[the study of a defect (r2SCAN, against HSE06's band edges)] monoclinic LaTaO4, vanadium dopant on a Ta site: energy of formation of the defect with the Fermi energy at the gap centre, in the growth limit that favours it = 1.47 eV
[the study of a defect (r2SCAN+rVV10, against HSE06's band edges)] CdI2-type SiS2, Mn_Si: energy of formation of the defect with the Fermi energy at the gap centre, in the growth limit that favours it = -0.21 eV
[the study of a defect (r2SCAN+rVV10, against HSE06's band edges)] Bi4As2Se3 [P-3m1], interstitial N: energy of formation of the defect with the Fermi energy at the gap centre, in the growth limit that favours it = 3.20 eV, ΔEf of the interstitial (EF at mid-gap, μ of the pure element) = 2.17 eV
[the study of a defect (r2SCAN, against HSE06's band edges, with one trapped carrier's self-interaction removed)] Pb3O4 [P42/mbc], interstitial Mg: energy of formation of the defect with the Fermi energy at the gap centre, in the growth limit that favours it = 2.33 eV, ΔEf of the interstitial (EF at mid-gap, μ of the pure element) = -2.95 eV
[the study of a defect (r2SCAN+rVV10, against HSE06's band edges)] ordered MgTe0.5Se0.5 [R3m], Ag_i: energy of formation of the defect with the Fermi energy at the gap centre, in the growth limit that favours it = 1.04 eV, ΔEf of the interstitial (EF at mid-gap, μ of the pure element) = 1.04 eV
[the study of a defect (r2SCAN+rVV10, against HSE06's band edges)] ScSb3Te6 [R-3m], Hg_Sb: energy of formation of the defect with the Fermi energy at the gap centre, in the growth limit that favours it = 0.05 eV
[the study of a defect (r2SCAN, against HSE06's band edges)] ordered AlSb0.125As0.875 [F-43m], Ni_Al: energy of formation of the defect with the Fermi energy at the gap centre, in the growth limit that favours it = 2.24 eV, defect formation energy E_f (most stable site, EF at mid-gap, growth conditions favoring the defect) = 2.24 eV
[the study of a defect (r2SCAN, against HSE06's band edges)] Ag3NSeO3 [R3c], Au_Ag: energy of formation of the defect with the Fermi energy at the gap centre, in the growth limit that favours it = 0.69 eV
[the study of a defect (r2SCAN, against HSE06's band edges)] Zn2HfO4 [C2/m], Cu_i: energy of formation of the defect with the Fermi energy at the gap centre, in the growth limit that favours it = 0.95 eV, interstitial incorporation energy of copper from its elemental phase, with the Fermi level at the centre of the band gap = 0.95 eV
[the study of a defect (r2SCAN+rVV10, against HSE06's band edges)] Sb2OF8 [C2/c], H_i: energy of formation of the defect with the Fermi energy at the gap centre, in the growth limit that favours it = 0.25 eV
[the study of a defect (r2SCAN, against HSE06's band edges)] ordered Sr0.25Ca0.75O [Pm-3m], Zn_i: energy of formation of the defect with the Fermi energy at the gap centre, in the growth limit that favours it = 3.54 eV, ΔEf of the interstitial (EF at mid-gap, μ of the pure element) = 3.51 eV
[the study of a defect (r2SCAN+rVV10, against HSE06's band edges)] dehydroxylated pyrophyllite (Al2Si4O11), Cr_Si: energy of formation of the defect with the Fermi energy at the gap centre, in the growth limit that favours it = 1.20 eV
[the study of a defect (r2SCAN, against HSE06's band edges)] CoSbS [P213], Li_i: energy of formation of the defect with the Fermi energy at the gap centre, in the growth limit that favours it = 3.05 eV, ΔEf of the interstitial (EF at mid-gap, μ of the pure element) = 0.94 eV
[the study of a defect (r2SCAN, against HSE06's band edges, with one trapped carrier's self-interaction removed)] Cd4OS3 [Pmn21], C_O: energy of formation of the defect with the Fermi energy at the gap centre, in the growth limit that favours it = 2.69 eV
[the study of a defect (r2SCAN, against HSE06's band edges, with one trapped carrier's self-interaction removed)] zeta-Nb2O5, Ga_i: energy of formation of the defect with the Fermi energy at the gap centre, in the growth limit that favours it = -3.18 eV, ΔEf of the interstitial (EF at mid-gap, μ of the pure element) = -3.67 eV
[the study of a defect (r2SCAN, against HSE06's band edges)] β-BiNbO4, Ta_i: energy of formation of the defect with the Fermi energy at the gap centre, in the growth limit that favours it = 1.57 eV, ΔEf of the interstitial (EF at mid-gap, μ of the pure element) = -3.21 eV